DFT results

Compound; System; Method; Remark; Out-of-plane polar cation-anion offset in cation plane 8 [Å]
a shorted capacitor of polar (Pca21) HfO2 (001) between Mo(110) electrodes; 8 cation planes thick, bcc Mo strained to fit the film, abrupt single-domain model, polarization counted from cubic fluorite, with 1/2 O added and 1/2 H added for each outermost cation at its top interface, polarized toward the top interface, planes counted from the interface that the polarization points away from; r2SCAN+rVV10; not checked against measurements; 0.29